Simulation summary

Q: What does r²SCAN+rVV10//rev-vdW-DF2 give for HCOOH(ad) on a Rh(111) slab preloaded with 1.9 acac ligands per nm² (1.57 nm² cell, acac: acetylacetonate) (remark: the same calculation in rev-vdW-DF2 missed its lab check on clean surfaces; the slab's lower magnetic state isn't used)?
A: The adsorption energy (negative values indicate binding) is -1.01 eV.

Q: What does r²SCAN+rVV10 give for CO adsorbed on AlN(10$\bar{1}$0) with one OH on each top Al and one H on each top N (coverage 1.08 × 10¹⁴ cm⁻², molecular state) (remark: not checked against measurements; the surface is metastable, as it has a lower form)?
A: The E$_{ads}$ (negative for stable adsorption) is -0.20 eV.

Task: estimate the optB88-vdW//rev-vdW-DF2 result for CH$_3$ adsorbed on the F-precovered (16.9 nm⁻²), Si-terminated (112) surface of tetragonal WSi$_2$ (in-plane cell area 1.24 nm²) (remark: the same calculation in rev-vdW-DF2 missed its lab check on clean surfaces; the surface itself rearranges; the layer has a lower arrangement that the search missed; may include a further rebuilding of the surface).
Answer: adsorption energy (negative values indicate binding) -2.12 eV

Task: estimate the RPBE-D3//r²SCAN+rVV10 result for SiH2(NHtBu)2 adsorbed on a free monolayer of MoS2, with one top S in 16 missing (coverage 0.72 per nm², intact) (remark: not checked against measurements).
Answer: E$_{ads}$ (negative for stable adsorption) -0.77 eV

Task: estimate the RPBE//rev-vdW-DF2 result for Pt(CH3)2(CO)2 adsorbed on Si-terminated PtSi(011) (axes b < a < c) precovered with 17.7 Pt per nm² (1.58 nm² cell) (remark: the same calculation in rev-vdW-DF2 missed its lab check on clean surfaces; an adsorbed state may be short-lived; it may split as it lands).
Answer: adsorption energy (negative values indicate binding) -0.79 eV

Q: What does r²SCAN+rVV10//rev-vdW-DF2 give for CH3CH2CH3 adsorbed on Al-terminated NiAl(100) (remark: the same calculation in rev-vdW-DF2 missed its lab check)?
A: The adsorption energy (negative values indicate binding) is -0.28 eV and the ΔE$_f$ [CH$_4$(g)/H$_2$(g) reference] is 1.23 eV.

Task: estimate the vdW-DF2 result for PH$_3$ on clean TiC(100) (coverage 0.82 × 10¹⁴ cm⁻², molecular state) (remark: the same calculation in r2SCAN+rVV10 missed its lab check; at best metastable, as a reacted form is lower in r2SCAN+rVV10).
Answer: E$_{ads}$ (negative for stable adsorption) -0.50 eV

Q: What does rev-vdW-DF2//r²SCAN+rVV10 give for Ti(OiPr)4 adsorbed on chlorinated monoclinic HfO2(-111), with 2.3 terminal Cl and 6.9 bridging Cl per nm² (coverage 0.57 × 10¹⁴ cm⁻², molecular state) (remark: not checked against measurements)?
A: The E$_{ads}$ (negative for stable adsorption) is -0.85 eV.

Q: What does RPBE//rev-vdW-DF2 give for adsorbed SiH$_2$Cl$_2$ on CoSi(100) (mixed Co/Si termination, CH$_2$CHCH$_2$ precoverage 3.4 nm⁻²) (in-plane cell area 1.17 nm²) (remark: the same calculation in rev-vdW-DF2 missed its lab check on clean surfaces; the layer rearranges into a higher form than its reference, and a lower one may exist; an adsorbed state may be short-lived; it may split as it lands)?
A: The adsorption energy (negative values indicate binding) is 0.72 eV and the shift in adsorption energy vs. the clean surface (positive if weaker) is 1.44 eV.

Task: estimate the HSE06-D3//r²SCAN+rVV10 result for OH adsorbed on hydroxylated tetragonal SrTiO3(001), SrO-ended, with 3.3 OH that bridge two Sr and 3.3 lattice OH per nm² (coverage 0.83 × 10¹⁴ cm⁻², molecular state) (remark: not checked against measurements; the real surface's reconstruction is left out; the surface is metastable, as it has a lower form).
Answer: E$_{ads}$ (negative for stable adsorption) -1.25 eV

Q: What does RPBE//rev-vdW-DF2 give for cod adsorbed on Al/Cu-terminated θ-CuAl2(101) (cod: 1,5-cyclooctadiene) (remark: the same calculation in rev-vdW-DF2 missed its lab check)?
A: The adsorption energy (negative values indicate binding) is 0.27 eV and the ΔE$_f$ [CH$_4$(g)/H$_2$(g) reference] is 9.57 eV.

Q: What does r²SCAN+rVV10//rev-vdW-DF2 give for adsorbed Mo(C$_6$H$_6$)(CO)$_3$ on Mo(110) with preadsorbed C$_6$H$_6$ at 1.7 per nm² (in-plane cell area 1.75 nm²) (remark: the same calculation in rev-vdW-DF2 missed its lab check on clean surfaces)?
A: The adsorption energy (negative values indicate binding) is -5.97 eV.

Task: estimate the rev-vdW-DF2 result for atomic I adsorbed on Al-terminated γ-TiAl(110) precovered with 17.5 Al per nm² (1.37 nm² cell) (remark: this method missed its lab check on clean surfaces).
Answer: adsorption energy (negative values indicate binding) -2.98 eV and shift in adsorption energy vs. the clean surface (positive if weaker) -0.39 eV

Q: What does optB88-vdW//rev-vdW-DF2 give for Co(CO)$_3$(NO) on the mixed cobalt/silicon-terminated CoSi$_2$ (110) surface (remark: the same calculation in rev-vdW-DF2 missed its lab check; a bond is so stretched that an adsorbate may be little more than its pieces; a ligand is bound by another atom than usual)?
A: The adsorption energy (negative values indicate binding) is -2.38 eV and the formation energy with Co(s), CH$_4$(g), H$_2$O(g), NH$_3$(g) and H$_2$(g) as reference species is 5.86 eV.

Q: What does optB88-vdW//rev-vdW-DF2 give for Ru(dmpd)2 adsorbed on Ru(10-15) precovered with 5.9 O per nm² (1.69 nm² cell, dmpd: 2,4-dimethylpentadienyl) (remark: the same calculation in rev-vdW-DF2 missed its lab check on clean surfaces; the layer rearranges into a higher form than its reference, and a lower one may exist; the search may have missed a lower arrangement of the layer)?
A: The adsorption energy (negative values indicate binding) is -2.72 eV.

Q: What does rev-vdW-DF2 give for the acetylacetonate complex Al(acac)(CH$_3$)$_2$ adsorbed on the Al-terminated (10$\bar{1}$1) surface of Ni$_2$Al$_3$ (acac: acetylacetonate) (remark: this method missed its lab check)?
A: The adsorption energy (negative values indicate binding) is -2.73 eV and the formation energy relative to Al(s), CH$_4$(g), H$_2$O(g) and H$_2$(g) is 1.95 eV.